Simulation summary

Compound & Symmetry & Case & Theory & Result \\
\hline
S4Tl3U & Cmmm & - & r2SCAN+rVV10 & enthalpy of formation -0.93 eV/atom \\
NiCr2Te4 & Fd-3m & - & HSE06 hybrid DFT & calculated VBM–CBM gap 0.00 eV \\
InMgNiPd & F-43m & - & r2SCAN meta-GGA & lightness (L*) 78; redness (a*) -6; CIELAB yellow-blue coordinate b* 8; C*_ab 10 \\
Ca2CoGa4Ir3 & P-4m2 & 193Ir Mössbauer parameters & r2SCAN meta-GGA & mean isomer shift δ with respect to metallic iridium 0.87 mm/s \\